Task: estimate the PBE+D3(BJ) result for Sb₂STe₂ [R3m, rhombohedral] (at 3 GPa).
Answer: volume change -5.621 %

Q: What does DFT-LDA give for RuPt₂NiSi₂ [R3̄m, rhombohedral] (at 5 GPa)?
A: The volume change is -2.775 %.

Q: What does GGA-PBEsol give for MgZn₂O₃ [P3m1, trigonal] (at 4 GPa)?
A: The volume change is -2.709 %.

Task: estimate the GGA-PBEsol result for Hf₂GeSiO₈ [I4̄, tetragonal] (at 3 GPa).
Answer: volume change -1.183 %

Task: estimate the GGA-PBEsol result for SiGe [P3m1] (at 2 GPa).
Answer: volume change -2.293 %

Q: What does rev-vdW-DF2 give for PbSi₅C₅Sn [P3m1, trigonal] (at 2 GPa)?
A: The volume change is -2.770 %.

Q: What does GGA-PBE give for GaAlBN3 [P3m1] (at 3 GPa)?
A: The volume change is -1.378 %.

Q: What does r²SCAN give for W₃Mo₅N₈ [P3m1, trigonal] (at 4 GPa)?
A: The volume change is -1.035 %.

Q: What does r²SCAN give for GeSnSTe [P4/mmm, tetragonal] (at 3 GPa)?
A: The volume change is -4.952 %.

Task: estimate the PBE+D3(BJ) result for Ti₂CS₂ [I4/mmm, tetragonal] (at 4 GPa).
Answer: volume change -7.673 %

Task: estimate the r²SCAN result for SnGe₂Te₃ [P4/mmm, tetragonal] (at 6 GPa).
Answer: volume change -9.529 %

Q: What does GGA-PBEsol give for Si₃C [R3m, rhombohedral] (at 5 GPa)?
A: The volume change is -3.877 %.

Q: What does GGA-PBEsol give for WS3 [P6/mmm] (at 3 GPa)?
A: The volume change is -3.617 %.

Q: What does GGA-PBE give for Tl₃Al [P6̄m2, hexagonal] (at 1 GPa)?
A: The volume change is -3.092 %.

Task: estimate the GGA-PBEsol result for ScInGa₂O₆ [P3m1, trigonal] (at 2 GPa).
Answer: volume change -1.089 %

Task: estimate the GGA-PBEsol result for SnTiC2 [R-3m] (at 6 GPa).
Answer: volume change -2.717 %

Task: estimate the rev-vdW-DF2 result for ZnSn₃O₄ [P4mm, tetragonal] (at 0.5 GPa).
Answer: volume change -2.285 %

Q: What does GGA-PBE give for Ga₅PAs₂Sb₂ [R3m, rhombohedral] (at 1.5 GPa)?
A: The volume change is -2.542 %.

Q: What does PBE+D3(BJ) give for MgSnO₂ [P4mm, tetragonal] (at 1 GPa)?
A: The volume change is -4.436 %.

Q: What does r²SCAN give for HfSn₃O₈ [I4̄2m, tetragonal] (at 2.5 GPa)?
A: The volume change is -1.361 %.

Task: estimate the PBE+D3(BJ) result for HfSnS₂Se₂ [P3m1, trigonal] (at 1 GPa).
Answer: volume change -2.873 %

Task: estimate the GGA-PBE result for SrSc₂SnO₆ [R32, rhombohedral] (at 4 GPa).
Answer: volume change -3.266 %

Task: estimate the GGA-PBEsol result for MgTiO₃ [R3̄c, rhombohedral] (at 12 GPa).
Answer: volume change -5.290 %

Q: What does GGA-PBEsol give for Zn₂SSe [P3m1, trigonal] (at 0.5 GPa)?
A: The volume change is -0.672 %.